DFT results

At the r2SCAN level, Aurivillius-phase Bi2FNbO5 (Pca2_1, #29) shows a largest shear thickness coupling k2 of 47.7 %, a largest clamped film e31f of 4.79 C/m² and a largest harvesting figure of 18.4 GPa.
At the r2SCAN+U and HSE06 level, AlCoFeO4 (P4_122, #91) shows a largest shear thickness coupling k2 of 0.0 %, a largest clamped film e31f of 0.02 C/m² and a largest harvesting figure of 0 GPa.
At the r2SCAN+rVV10 and r2SCAN level, InGa2Sb3 (Cc) shows a largest shear thickness coupling k2 of 0.7 %, a largest clamped film e31f of 0.22 C/m² and a largest harvesting figure of 0.3 GPa.
According to r2SCAN+U and HSE06, Mg2O6VW (P1, #1) has a largest shear thickness coupling k2 of 2.3 %, a largest clamped film e31f of 1.05 C/m² and a largest harvesting figure of 6.0 GPa.
At the r2SCAN and HSE06 level, AlGd3MnS7 (P6_3, #173) shows a largest shear thickness coupling k2 of 5.3 %, a largest clamped film e31f of 0.51 C/m² and a largest harvesting figure of 1.8 GPa.
According to PBEsol+U, Nb3O5 (Cc, #9) has a largest shear thickness coupling k2 of 2.3 %, a largest clamped film e31f of 0.50 C/m² and a largest harvesting figure of 1.9 GPa.
At the r2SCAN+U and HSE06 level, FeGd3O6 (Cmc2_1, #36) shows a largest shear thickness coupling k2 of 0.9 %, a largest clamped film e31f of 0.28 C/m² and a largest harvesting figure of 0.57 GPa.
At the r2SCAN+rVV10 and r2SCAN level, BSeF (R3m) shows a largest shear thickness coupling k2 of 7.5 %, a largest clamped film e31f of 0.46 C/m² and a largest harvesting figure of 3.7 GPa.
According to r2SCAN, K3LiP2O7 (C2221) has a largest shear thickness coupling k2 of 0.6 %, a largest clamped film e31f of 0.15 C/m² and a largest harvesting figure of 0.4 GPa.
According to r2SCAN, BaSnTeO6 (P312) has a largest shear thickness coupling k2 of 0.7 %, a largest clamped film e31f of 0.26 C/m² and a largest harvesting figure of 0.77 GPa.
According to r2SCAN, B2BaGeS6 (P1, #1) has a largest shear thickness coupling k2 of 7.1 %, a largest clamped film e31f of 0.66 C/m² and a largest harvesting figure of 4.7 GPa.
At the r2SCAN+rVV10 and r2SCAN level, InSbSe (Pm) shows a largest shear thickness coupling k2 of 1.4 %, a largest clamped film e31f of 0.10 C/m² and a largest harvesting figure of 0.1 GPa.